Simulation summary

With r²SCAN+rVV10, we obtain for HfCl4 on hydroxylated wurtzite-phase ZnO(0001) carrying 5.6 μ-OH groups per nm² (coverage 0.92 × 10¹⁴ cm⁻², molecular state) (remark: the slab has an unscreened polarization field; a bond of the surface opens) a shortest bond from adsorbate Cl to surface Zn of 2.42 Å, a shortest bond from adsorbate Hf to surface O of 1.84 Å and a largest change in hafnium-chlorine bond length on adsorption of 0.248 Å.